compound	method	remark	log10 of the desorption rate constant in s⁻¹ at 200 °C	log10 of the desorption rate constant in s⁻¹ at 300 °C	log10 of the desorption rate constant in s⁻¹ at 400 °C
adsorbed CH2C(OH)CHCO on Rh(111)	detailed balance with unit sticking on r2SCAN+rVV10//rev-vdW-DF2	the same calculation in rev-vdW-DF2 missed its lab check on binding energies; the slab's lower magnetic state isn't used	-18.1	-11.5	-6.9
cyclo[C(CH2CH3)CH2CH2CH2CH2CH](ads) on Ru(10-15)	detailed balance with unit sticking on optB88-vdW//rev-vdW-DF2	the same calculation in rev-vdW-DF2 missed its lab check on binding energies	-4.0	-0.1	2.6
adsorbed MoOF2 on Mo(321)	detailed balance with unit sticking on optB88-vdW//rev-vdW-DF2	the same calculation in rev-vdW-DF2 missed its lab check on binding energies; some starts fell apart, so it may be short-lived	-38.3	-28.3	-21.3
SiI4 adsorbed on tetragonal MoSi2(110) with mixed Mo/Si termination	detailed balance with unit sticking on optB88-vdW//rev-vdW-DF2	the same calculation in rev-vdW-DF2 missed its lab check on binding energies	-16.7	-10.9	-6.8